{"formula": "CoFe5MnGe", "sg": "P2/m, No. 10", "case": "P2/m chemical order, 29% hetero-pairs", "xc": "DFT-r2SCAN", "density of states within about 0.4 eV of the Fermi energy [states/eV per atom]": 0.596, "spin polarization near EF [%]": -25.76, "maximum local spin moment [μB]": 2.926}
{"formula": "B7As3Bi4", "sg": "R3m, No. 160", "xc": "DFT-PBEsol", "density of states within about 0.4 eV of the Fermi energy [states/eV per atom]": 0.050}
{"formula": "VMo3S8", "sg": "Cmcm, No. 63", "xc": "r²SCAN+rVV10", "density of states within about 0.4 eV of the Fermi energy [states/eV per atom]": 0.322, "configurational energy (Pmm2 ordering taken as zero) [meV/atom]": 2.201}
{"formula": "Ga8Si3GeO4", "sg": "C2, No. 5", "xc": "optPBE-vdW", "density of states within about 0.4 eV of the Fermi energy [states/eV per atom]": 0.115}
{"formula": "PbSi5", "sg": "Fmm2", "case": "-3% uniaxial strain along [100], other dimensions held", "xc": "DFT-r2SCAN", "density of states within about 0.4 eV of the Fermi energy [states/eV per atom]": 0.123, "energy relative to the unstrained structure [meV/atom]": 10.46, "σ (uniaxial, tension positive) [GPa]": -4.661}
{"formula": "TaHf3S2Te5Se", "sg": "Pm, No. 6", "case": "under biaxial strain of +1.5% in the (010) plane", "xc": "rVV10", "density of states within about 0.4 eV of the Fermi energy [states/eV per atom]": 0.411, "energy relative to the unstrained structure [meV/atom]": 2.553, "mean in-plane stress (negative in compression) [GPa]": 0.949}
{"formula": "IrFeCaGe2", "sg": "C2, No. 5", "xc": "EV93", "density of states within about 0.4 eV of the Fermi energy [states/eV per atom]": 0.586, "spin polarization near EF [%]": -26.04, "maximum local spin moment [μB]": 2.365}
{"formula": "Au4ScAs2", "sg": "P42/mnm, No. 136", "xc": "DFT-PBEsol", "density of states within about 0.4 eV of the Fermi energy [states/eV per atom]": 0.387}